According to HSE, Ga-site Pt in cubic ordered Ga0.25Al0.75P (P-43m, #215) (chemically ordered alloy) has a distance from the Pt atom to its nearest neighbour, P (charge +1) of 2.32 Å, a displacement of the Pt atom from the lattice site (charge +1) of 0.14 Å, a distance from the Pt atom to its nearest neighbour, P (charge 0) of 2.36 Å, a displacement of the Pt atom from the lattice site (charge 0) of 0.00 Å, a distance from the Pt atom to its nearest neighbour, P (charge -1) of 2.35 Å and a displacement of the Pt atom from the lattice site (charge -1) of 0.16 Å.